Calculated properties

rhombohedral ordered In$_{0.8}$Ga$_{0.2}$P$_{0.4}$Sb$_{0.6}$ (space group R3m, no. 160), +0.8% isotropic strain within the (0001) plane | HSE06 | calculated band gap: 0.00 eV